Computed values

| formula | space group | system | functional | density of states within about 0.2 eV of the Fermi energy [states/eV per atom] | spin polarisation in the vicinity of the Fermi level [%] | maximum spin magnetic moment on a single atom [μ_B] |
|---|---|---|---|---|---|---|
| CuCo₅ | P3̄m1 | +1.6% (0001) biaxial strain, out-of-plane dimension fixed | WC | 1.089 | -69.68 | 1.727 |